MnIr₄Al₃ (Pmmm) was studied in DFT-r2SCAN, where its avg. Bader vol. (Mn) equals 9.2 Å³, its avg. Bader vol. (Ir) equals 21.7 Å³ and its avg. Bader vol. (Al) equals 4.2 Å³. BaScPd2Ga2 (P-3m1) was studied in DFT-r2SCAN, where its electric field gradient (EFG) V_zz at barium nuclei equals -13.3 ×10²¹ V/m², its EFG asymmetry parameter η at the Ba site equals 0.00, its magnitude of e²qQ/h at the Ba site equals 76.1 MHz, its highest Ba NQR frequency equals 38.0 MHz, its electric field gradient (EFG) V_zz at scandium nuclei equals 1.68 ×10²¹ V/m² and its EFG asymmetry parameter η at the Sc site equals 0.00. Within DFT-r2SCAN, Th7Os3 (P63mc) is found to have a DOS at the Fermi level of 0.93 per eV per atom. Within DFT-r2SCAN, TaV₂Ga (P4/mmm) is found to have a magnitude of e²qQ/h at the V site of 5.01 MHz, a highest V NQR frequency of 0.978 MHz, an electric field gradient (EFG) V_zz at gallium nuclei of 3.80 ×10²¹ V/m², an EFG asymmetry parameter η at the Ga site of 0.00, a magnitude of e²qQ/h at the Ga site of 15.7 MHz and a highest Ga NQR frequency of 7.85 MHz. Within r²SCAN+rVV10, VHSe (P2₁/m) is found to have an avg. Bader vol. (V) of 9.8 Å³, an avg. Bader vol. (H) of 6.5 Å³ and an avg. Bader vol. (Se) of 26.5 Å³. Within DFT-r2SCAN, TbVB₄ (Pbam) is found to have an absorptive part ε_2 of the interband dielectric function averaged from 800 to 2500 nm of 27. Within r²SCAN+rVV10, 121Sb Mössbauer spectroscopy of InSbTe₃ (R3m) is found to have an isomer shift (IS) at the Sb site relative to InSb of -5.91 mm/s, an electric quadrupole interaction parameter eQV_zz for antimony of -0.16 mm/s, an electric field gradient (EFG) V_zz at antimony nuclei of 0.37 ×10²¹ V/m² and an EFG asymmetry parameter η at the Sb site of 0.00. Ir₃InGa₂ (P4/mmm) was studied in DFT-r2SCAN, where its real permittivity ε′ at 633 nm equals 1.1 and its imaginary part of the dielectric function at 633 nm equals 15. Ba₂(NO₃)(OH)₃ (P-62m) was studied in DFT-HSE06, where its calculated minimum vertical gap between the valence and conduction bands equals 4.57 eV and its bandgap calculated with spin–orbit coupling (SOC) equals 4.54 eV. L21 ScPt₂In was studied in DFT-r2SCAN, where its optical reflectivity R at 450 nm equals 30 %, its optical reflectivity R at 550 nm equals 44 %, its optical reflectivity R at 633 nm equals 73 % and its optical reflectivity R at 650 nm equals 76 %. Within r²SCAN with spin–orbit coupling, Li₂CuSbS₄ (I-42m) is found to have a VB spin splitting of 0.00 meV and a magnitude of the conduction-band spin splitting of 0.00 meV. Y₃CoGe₇ (Amm2) was studied in DFT-r2SCAN, where its Ge 4p electron count per atom (filled states) equals 2.7 and its Ge 4p-band center vs. E_F (occupied states) equals -3.19 eV. Within DFT-r2SCAN, Mg₆AlBi (Amm2) is found to have an imaginary part of the dielectric constant due to interband transitions at 3 eV of 7.0 and an imaginary part of the dielectric constant due to interband transitions at 5 eV of 1.4. Y₂Rh₃PtIn₂ (P3m1) was studied in DFT-r2SCAN, where its Y 4d partial density of states at the Fermi level per eV per Y atom equals 0.51, its Rh 4d partial density of states at the Fermi level per eV per Rh atom equals 0.48, its Pt 5d partial density of states at the Fermi level per eV per Pt atom equals 0.17, its In 5s partial density of states at the Fermi level per eV per In atom equals 0.056 and its In 5p partial density of states at the Fermi level per eV per In atom equals 0.40. Ba₂FeInO₆ (P4/mmm) was studied in r²SCAN+U, where its imaginary part of the dielectric constant due to interband transitions at 0.5 eV equals 12, its imaginary part of the dielectric constant due to interband transitions at 0.75 eV equals 6.0, its imaginary part of the dielectric constant due to interband transitions at 1 eV equals 4.3, its imaginary part of the dielectric constant due to interband transitions at 1.25 eV equals 3.0, its imaginary part of the dielectric constant due to interband transitions at 1.5 eV equals 2.5 and its imaginary part of the dielectric constant due to interband transitions at 2 eV equals 3.6. CsAgMoCl6 (P312) was studied in DFT-HSE06, where its size of the largest magnetic moment inside any molybdenum atomic sphere equals 1.41 μB.